According to r²SCAN, Mn3PtBe in R3m has a ΔEf of -0.3 eV per atom.